rev-vdW-DF2 run on the reaction Ru(Me-amd)2(CO)2* → Ru(Me-amd)(CO)2* + Me-amd* on Ru(0001) precovered with 5.0 H per nm², 1.59 nm² cell, Me-amd: N,N'-dimethylacetamidinate (remark: this method missed its lab check on clean surfaces' barriers; the search may have missed a lower arrangement of the layer) finished: ETS − EIS, with the adsorbed reactant as initial state = 0.39 eV, transition-state energy referenced to the vapor-phase reactant = -4.13 eV
DD-PBE0 on HSE06 geometries run on monoclinic HfO2 (P21/c), Ba on Hf's site next to Nb on Hf's site, charge -2, spin 1/2, about C1 symmetry, nucleus: Nb with 7 O at 1.92 to 2.38 Å, part of the defect and with the most spin finished: spin density integrated over the atom's Voronoi cell = 0.749 electrons
r2SCAN+rVV10//rev-vdW-DF2 run on reaction Rh(C2H4)2(Cp)* → Rh(cyclo[CCHCHCHCH])(C2H4)2* + H* on Rh(211) precovered with 7.9 O per nm², A = 1.78 nm² (remark: the same calculation in rev-vdW-DF2 missed its lab check on clean surfaces' barriers; the barrier may be too high, as the path starts above the reactants' lowest state; the slab's lower magnetic state isn't used) finished: transition-state energy referenced to the vapor-phase reactant = -0.62 eV
PBEsol run on equiatomic cobalt-iron (Pm-3m), tensile loading in the [100] direction, uniaxial stress state finished: dilatation at 12.5% applied strain in tension = 1.4 %, dilatation at 13.1% applied strain in tension = 1.4 %, dilatation at 13.8% applied strain in tension = 1.3 %, dilatation at 15% applied strain in tension = 1.1 %
HSE06 run on ordered Hf0.5Zr0.5O2 (Pc), complex of a La dopant on a Hf site and a Ta dopant on a Hf site, polar orthorhombic phase, Hf and Zr in alternate (001) planes, charge +1, spin 1/2, about C1 symmetry, nucleus: Ta with 7 O at 1.87 to 2.27 Å, part of the defect, 3.75 Å from the atom with the most spin (remark: transition-metal guests' couplings missed their lab check; a lower, rearranged state exists; the PAW potential made test molecules' isotropic parts too large; the isotropic part lacks core polarization; in a test radical the isotropic part was over 25% off the all-electron value) finished: Fermi contact term of the ¹⁸¹Ta hyperfine coupling = -0.42 MHz
HSE06 on r2SCAN geometries run on a-InGaZnO (In:Ga:Zn = 1:1:2), Zn atom (bonded to 5 O; to 3 O without the defect; 3.83 Å from the defect) at an O vacancy (charge 0; the missing O was bonded to 2 In and 1 Ga; nearest metals Ga at 1.5 Å, In at 1.7 Å, In at 2.2 Å, Ga at 3.3 Å and Ga at 3.5 Å) (remark: such values missed their lab check; a learned potential made the glass) finished: C_Q(⁶⁷Zn) = 26.4 MHz
PBEsol run on Cl substituting for N at the Σ5 (210)[001] symmetric tilt grain boundary in rock-salt TiN, one solute atom per 0.80 nm² (remark: not checked against measurements) finished: effect of solute on work of separation, per solute atom, Rice-Wang (positive = cohesion-enhancing, negative = embrittling), without solute rearrangement to other surface sites = -1.12 eV
HSE06 on r2SCAN geometries run on InGaZnO4 quenched into the amorphous state at 3 K ps⁻¹, Zn atom (neighbours O at 1.91, 1.95 and 2.01 Å; nearest metal Zn at 2.84 Å; 1.88 Å from the defect) at an O vacancy with one H 2.8 Å away (charge 0; as H on metal; the missing O was bonded to 1 Ga and 3 Zn; the metals nearest to the vacant site are Zn at 1.9 Å, In at 2.2 Å, Zn at 2.6 Å, Zn at 2.7 Å and Zn at 3.1 Å) (remark: not checked against measurements; a learned potential made the glass; it may ionize in a larger cell; the isotropic part lacks core polarization; this form is never the stable one in HSE06) finished: isotropic ⁶⁷Zn hyperfine coupling constant = 231 MHz, ⁶⁷Zn hyperfine coupling Axx (smallest-magnitude principal value) = 223 MHz, principal ⁶⁷Zn hyperfine coupling constant of intermediate magnitude = 224 MHz, principal value of A(⁶⁷Zn) with the largest magnitude = 245 MHz
HSE06 run on β-Si3N4 (P63/m), Pd on Si's site, charge 0, spin 1, about C1 symmetry, nucleus: N with 2 Si at 1.68 to 1.69 Å and 1 Pd at 2.05 Å, 2.05 Å from the atom with the most spin (remark: the ground state is unsure) finished: ¹⁴N Fermi contact hyperfine constant = 21.7 MHz, axial part b of the ¹⁴N hyperfine interaction (A∥ = a_iso + 2b) = 6.80 MHz, ¹⁴N nuclear quadrupole coupling constant = -2.56 MHz, asymmetry parameter of the electric-field-gradient (EFG) tensor = 0.84, spin density integrated over the atom's Voronoi cell = 0.309 electrons, PAW-sphere s spin population of the atom = 0.018 electrons
PBEsol ΔSCF on r2SCAN geometries run on amorphous HfO2 film with Ti3AlC(001) top and bottom electrodes, added Al atom (bonded to 4 O at 1.74 to 1.81 Å; 2.9 Å into the amorphous HfO2 from the electrode's outer plane) at Al on Hf's site (2.9 Å into the amorphous HfO2 from the electrode's outer plane) in a stack (remark: atoms' shifts narrowly missed their lab check; one small model of the interface; includes a wider rearrangement of the stack; the stack's own moments are left out; the frozen core made Al's shifts 12% off in test molecules) finished: shift in the aluminum 2p binding energy from its average in the interior of the electrode in the structure without the defect = 3.06 eV, initial-state (IS) core-level shift ΔEIS of Al 2p, with the mean binding energy inside the electrode of the defect-free system taken as zero = 1.72 eV, screening contribution to the Al 2p binding-energy shift, referenced to the average inside the electrode of the defect-free stack = 1.34 eV
r2SCAN run on BN (F-43m), He migration by the interstitial mechanism, path: the lowest for long-range travel, charge 0 (remark: not checked against measurements) finished: diffusion barrier = 2.39 eV, ΔVm (> 0 if the migration barrier rises under compression) = 1.6 Å3, biaxial strain sensitivity of the activation energy for migration, (001) plane, tension positive = -60 meV/%, (∂Em/∂ε)_min over orientations, uniaxial stress along [110], tension positive = -101 meV/%, largest (most positive) strain coefficient of the migration energy among orientations, under uniaxial tension along [110] = 41 meV/%
r2SCAN run on amorphous In-Ga oxide (In:Ga = 3:1), In atom (neighbours O at 2.02, 2.28, 2.31, 2.35 and 2.55 Å; H at 1.72 Å; nearest metal In at 3.27 Å; 1.72 Å from the defect) at an O vacancy holding one H (charge -1; as H on metal; the missing O was bonded to 3 In and 1 Ga; nearest metals Ga at 1.7 Å, In at 1.9 Å, In at 2.4 Å, In at 2.5 Å and In at 3.6 Å) (remark: such values missed their lab check, which had only other elements; a learned potential made the glass; it may ionize in a larger cell; metals trap two of the electrons, and in HSE06 such forms are almost never as stable as charge +1) finished: ¹¹⁵In quadrupolar coupling constant C_Q = -600 MHz, EFG tensor asymmetry = 0.25
r2SCAN run on interstitial Ga in amorphous Al3O3N, q = +1, ensemble mean over amorphous models, lowest-energy site in each (remark: this method missed its lab check; a learned potential made the glass) finished: nearest-neighbor distance of Ga = 1.97 Å
transition-state theory on RPBE//r2SCAN+rVV10 run on alpha-cristobalite SiO2 (101) surface, single silanol coverage 4.9 /nm², reaction O-Sb(OEt)2* + H2O + H2O → O-Sb(OH)(OEt)* + EtOH + H2O (co-reactant's ligand exchange; following O-H* + Sb(OEt)3 → O-Sb(OEt)2* + EtOH; the grafted Sb is bonded to one O of the surface), surface supercell of 1.63 nm² (remark: r2SCAN+rVV10 missed its lab check on barriers) finished: lg(k/s⁻¹), adsorbed state → TS, at 100 °C = -0.3, lg(k/s⁻¹), adsorbed state → TS, at 200 °C = 2.3, lg(k/s⁻¹), adsorbed state → TS, at 300 °C = 3.9, lg(k/s⁻¹), adsorbed state → TS, at 400 °C = 5.0
RPBE//r2SCAN+rVV10 run on MgF2(110) surface, ligand transfer F* + Sn(acac)2 → acac* + SnF(acac), which hands acac to a top Mg atom (originally bonded to 5 F), cell area 1.58 nm² (remark: not checked against measurements) finished: E_ads of the reactant prior to reaction (more negative = stronger binding) = 0.57 eV, ΔE (separated reactants → separated products) = -0.18 eV, final-state energy before desorption, relative to the separated reactants = 1.55 eV, E_des(product) = -1.73 eV
PBE0-D3(BJ)//ωB97X-D3(BJ) run on prereaction complex for gas-phase formation of In(CH3O)2F and HF from In(CH3O)F2 and CH3OH by protonolysis, singlet state (remark: not checked against measurements) finished: ΔH_298 with respect to the isolated reactants = -91.1 kJ/mol
r2SCAN run on a-Ga2O3, O atom (bonded to 3 Ga; 2.70 Å from the defect) at an O vacancy holding one H (charge +1; as H on metal; the missing O was bonded to 3 Ga; nearest metals Ga at 1.9 Å, Ga at 2.0 Å, Ga at 2.4 Å, Ga at 2.8 Å and Ga at 3.6 Å) (remark: such values missed their lab check; a learned potential made the glass) finished: nuclear quadrupole coupling constant C_Q of ¹⁷O = 5.98 MHz, EFG tensor asymmetry = 0.26
LDA on PBEsol geometries run on wolfram (Im-3m), randomly distributed Zn_W substitutional defects, c = 6.0/100 per lattice site finished: g(EF), electronic density of states per atom at the Fermi level = 0.46 states/(eV atom)
ωB97M-V//ωB97X-D3(BJ) run on gas-phase ligand-exchange reaction BBr3 + Al(CH3)2Cl → BBr2Cl + Al(CH3)2Br finished: Eckart tunneling coefficient of the highest-lying transition state at 100 °C = 1, Eckart tunneling coefficient of the highest-lying transition state at 200 °C = 1, Eckart tunneling coefficient of the highest-lying transition state at 300 °C = 1, Eckart tunneling coefficient of the highest-lying transition state at 400 °C = 1
TASK run on near-interface In_Si–H complex in SiO2/Si(001) model 3, 3.4 Å deep in Si, measured from interface 1 (remark: one site in one model; shallow levels aren't counted) finished: stable charge state throughout the Si band gap = 0.00 e
rev-vdW-DF2 run on pristine Al(111), ordered monolayer of the thiol C11H22S (R-SH → RS* + ½ H2, R = undec-10-enyl), 2-molecule cell, 4.15 molecules/nm² (remark: not checked against measurements; a thicker slab binds a little more weakly) finished: ΔE_rxn per molecule (vs uncoated surface + gas, negative if favourable) = -2.04 eV, grafting energy per unit area from the vapour onto the ungrafted surface (negative = favourable) = -8.5 eV/nm²
LAK on r2SCAN geometries run on amorphous In-Zn-O with In:Zn = 2:1, O atom (bonded to 4 In; 3.61 Å from the defect) at an O vacancy (charge +2; the missing O was bonded to 3 In and 1 Zn; nearest metals In at 2.3 Å, In at 2.5 Å, In at 2.6 Å, In at 2.8 Å and Zn at 2.9 Å) (remark: such values missed their lab check; a learned potential made the glass; includes a lasting rearrangement of the glass) finished: nuclear quadrupole coupling constant C_Q of ¹⁷O = 2.03 MHz
PBEsol on r2SCAN geometries run on tungsten silicide (I4/mmm), Pd at an interstitial site (remark: not checked against measurements; may not be converged with the cell's size) finished: solution energy of Pd relative to bulk Pd = 4.24 eV
HSE06 run on wurtzite GaN (P63mc), Cd on Ga's site next to S on N's site, in its lowest form at each charge (remark: it may have changed its form; not checked against measurements) finished: strain-induced shift in formation energy under +2% in-plane biaxial strain on (001), q = +1, EF = E_VBM = -716 meV